Calculated properties

DFT-PBEsol predicts that Sn2Si5C (space group Cmm2) has a formation energy of 0.34 eV atom⁻¹.
hybrid DFT (HSE06) predicts that Ni2CoSi3P6 (space group C2) has a formation energy of -0.20 eV atom⁻¹.
DFT-PBEsol predicts that CaSiF6 (calcium silicofluoride) (space group R-3) has a formation energy of -3.53 eV atom⁻¹. When CaSiF6 (tetragonal) is measured, the formation enthalpy is -2824 kJ/mol (298.15 K).
optB88-vdW predicts that TaY3N4 (space group Cmmm) has a formation energy of -1.81 eV atom⁻¹.
vdW-DF-cx predicts that Tl4Sr2BaO9 (space group R32) (remark: doubtful: it includes the strain energy of another functional's geometry) has a formation energy of -1.59 eV atom⁻¹.
hybrid DFT (HSE06) gives CdSiCl6 (space group R-3) (remark: doubtful: it includes the strain energy of another functional's geometry) a formation energy of -1.04 eV atom⁻¹.
HSE06+D3(BJ) predicts that W2P3 (space group P63/mmc) has a formation energy of -0.20 eV atom⁻¹.
PET-OMat-S (machine-learned potential) predicts that LiNaRbAs (space group R3m) has a formation energy of -0.43 eV atom⁻¹.
PET-OMat-S (machine-learned potential) gives AlGa2In3N6 (space group Pmm2) a formation energy of -0.34 eV atom⁻¹.
rMS-RPBEl predicts that Mg4Te7O (space group R3) has a formation energy of -0.70 eV atom⁻¹.
hybrid DFT (HSE06) gives AlHfTi6 (space group P-6m2) a formation energy of -0.06 eV atom⁻¹.
r2SCAN+SOC gives BiFrF6 (space group R-3) a formation energy of -2.33 eV atom⁻¹.
r2SCAN+D3(BJ)-ATM predicts that AlAuLaSi2 (space group I4mm) has a formation energy of -0.57 eV atom⁻¹.
DFT (r2SCAN) gives CdHg3SeTe3 (space group Pmm2) a formation energy of -0.29 eV atom⁻¹.
r2SCAN+rVV10+SOC predicts that ordered Ba0.25Ca0.75Pb2 (space group R32) has a formation energy of -0.30 eV atom⁻¹.
DFT (r2SCAN) predicts that ZnPtZr (space group P-62m) has a formation energy of -0.90 eV atom⁻¹.